Calculated properties

## Ca₂AuNi₃Ge₄ [P-4m2, No. 115], neutral Ge_Ni defect (4-fold site), 30-atom cell
DFT-PBEsol results
density of states within about 0.4 eV of the Fermi level: 0.445 states/eV per atom

## CrPd₆Zn [Pmmm, No. 47]
DFT (r2SCAN) results
density of states within about 0.4 eV of the Fermi level: 0.909 states/eV per atom
largest spin moment on one atom: 3.448 μB

## LaMn4Se8 [R-3m]
DFT (r2SCAN) results
density of states within about 0.4 eV of the Fermi level: 0.410 states/eV per atom
spin polarisation near the Fermi level: 99.00 %
largest spin moment on one atom: 4.366 μB

## Rh₃Al [P4/mbm, No. 127], neutral V_Rh defect (13-fold site), 32-atom cell
DFT-PBEsol results
density of states within about 0.4 eV of the Fermi level: 0.904 states/eV per atom

## CaYZn₄ [Immm, No. 71], neutral Yᵢ defect, 24-atom cell
hybrid DFT (HSE06) results
density of states within about 0.4 eV of the Fermi level: 0.482 states/eV per atom

## Sr₂SnPbH₁₂ [R-3, No. 148]
DFT-PBEsol results
density of states within about 0.4 eV of the Fermi level: 0.073 states/eV per atom
energy of mixing from SrPbH6 and SrSnH6 in the R-3 structure: 1.222 meV/atom

## PtSn₄ [Ccce, No. 68]
BLYP results
remark: doubtful
density of states within about 0.4 eV of the Fermi level: 0.407 states/eV per atom

## La₂Pt₄ZnGa₃ [P-4m2, No. 115], neutral Pt_La defect, 30-atom cell
r²SCAN+SOC results
density of states within about 0.4 eV of the Fermi level: 0.535 states/eV per atom

## Co4PdNi2 [Cm]
DFT (r2SCAN) results
density of states within about 0.4 eV of the Fermi level: 0.993 states/eV per atom
spin polarisation near the Fermi level: -71.18 %
largest spin moment on one atom: 1.998 μB

## Mg₂La₃Ag [P4/mmm, No. 123], Cu_Ag defect, 1 in 4
DFT (r2SCAN) results
density of states within about 0.4 eV of the Fermi level: 0.992 states/eV per atom

## Zr₂O [P-3m1, No. 164]
rMS-RPBEl results
density of states within about 0.4 eV of the Fermi level: 0.337 states/eV per atom

## LiRaAgAs₂ [I-4m2, No. 119]
DFT-PBEsol results
density of states within about 0.4 eV of the Fermi level: 0.253 states/eV per atom

## Sr2TiCrO6 [Fm-3m], neutral O vacancy, 40-atom cell
hybrid DFT (HSE06) results
remark: doubtful: the run may have ended in a false, metastable or unconverged electronic or spin state
density of states within about 0.4 eV of the Fermi level: 0.084 states/eV per atom
spin polarisation near the Fermi level: 100 %
largest spin moment on one atom: 2.288 μB

## Hf₅TaC₂ [P3m1, No. 156], neutral Hᵢ defect, 32-atom cell
DFT-PBEsol results
density of states within about 0.4 eV of the Fermi level: 0.758 states/eV per atom

## Rb₂LiHgF₆ [Fm-3m, No. 225]
DFT (r2SCAN) results
density of states within about 0.4 eV of the Fermi level: 0.460 states/eV per atom

## Mg2In3MnS8 [R-3m], Ag substituting for Mg, 1 in 4
hybrid DFT (HSE06) results
density of states within about 0.4 eV of the Fermi level: 0.096 states/eV per atom
spin polarisation near the Fermi level: 89.31 %
net spin moment of the cell: 7 μB
largest spin moment on one atom: 4.195 μB

## ZrAuGe₂ [P4/nmm, No. 129]
DFT (r2SCAN) results
density of states within about 0.4 eV of the Fermi level: 0.418 states/eV per atom

## TaW2MoS8 [P1], neutral S-on-W antisite (site 1 of 2), 24-atom cell
rVV10 results
density of states within about 0.4 eV of the Fermi level: 0.197 states/eV per atom

## ZrSbSe [C2/m, No. 12], Mo_Sb defect, 1 in 10
r²SCAN+SOC results
density of states within about 0.4 eV of the Fermi level: 0.295 states/eV per atom

## Hf₆FeTe₂ [P31m, No. 157]
hybrid DFT (HSE06) results
density of states within about 0.4 eV of the Fermi level: 0.428 states/eV per atom

## Pt₃In₂ [P6₃/mmc, No. 194], Bi_Pt defect, 1 in 24
r²SCAN+D3(BJ) results
density of states within about 0.4 eV of the Fermi level: 0.271 states/eV per atom

## LiInMn₄Rh₆ [I4/mmm, No. 139]
DFT (r2SCAN) results
density of states within about 0.4 eV of the Fermi level: 0.826 states/eV per atom
spin polarisation near the Fermi level: 53.07 %
largest spin moment on one atom: 3.712 μB
energy of mixing from InMn2Rh3 and LiMn2Rh3 in the P4/mmm structure: -17.06 meV/atom

## MnCo₂Sn [Fm-3m, No. 225], Cu_Mn defect, 1 in 8
DFT-PBEsol results
density of states within about 0.4 eV of the Fermi level: 0.581 states/eV per atom
spin polarisation near the Fermi level: 20.37 %
net spin moment of the cell: 35.91 μB
largest spin moment on one atom: 3.138 μB

## La₄Pt [I4/m, No. 87]
HISS results
density of states within about 0.4 eV of the Fermi level: 0.996 states/eV per atom